Computed values

## Hg$_4$ZnSe$_2$Te$_3$ [Cm]
r²SCAN results
volume per atom: 31 Å³ per atom